First-principles data

crystal	case	theory	remark	solution energy (taking up rock-salt LuN and giving off wurtzite AlN) [eV per Lu]
unsupported (0001) nanosheet of 7 cation layers taken from the wurtzite polymorph of AlN (P6_3mc)	2×2 cell, 3 pairs of OH⁻ (+ face) and H⁺ (− face), 1 Al → Lu per 33 Å² cell, dopants mid-film in the middle layers	r²SCAN+rVV10	not checked against measurements	2.084